L12 Al3Lu by r²SCAN → density of states within about 0.2 eV of the Fermi level 0.308 states/eV per atom